PBEsol run on F2GeN2V [Pm] finished: Ge-site bond length averaged over the 6 nearest neighbours = 2.109 Å
PBE run on Ge6SSe5 [C2/m] finished: Ge-site bond length averaged over the 6 nearest neighbours = 2.814 Å
PBE run on GeMnS2 [C2/m] finished: Ge-site bond length averaged over the 6 nearest neighbours = 2.714 Å
r2SCAN run on Al2Ga2GeO8 [C2/m] finished: Ge-site bond length averaged over the 6 nearest neighbours = 1.905 Å
r2SCAN run on GeHf3O8 [P2/m] finished: Ge-site bond length averaged over the 6 nearest neighbours = 1.947 Å
PBE run on GeMg6Se8Zn [C2/m] finished: Ge-site bond length averaged over the 6 nearest neighbours = 2.805 Å
PBEsol run on Ge6S3Se2Te [P2/m] finished: Ge-site bond length averaged over the 6 nearest neighbours = 2.762 Å
r2SCAN+D3(BJ) run on Ge4SSe7 [Pm] finished: Ge-site bond length averaged over the 6 nearest neighbours = 2.535 Å
r2SCAN run on Ge4S5TeSe2 [Cm] finished: Ge-site bond length averaged over the 6 nearest neighbours = 2.515 Å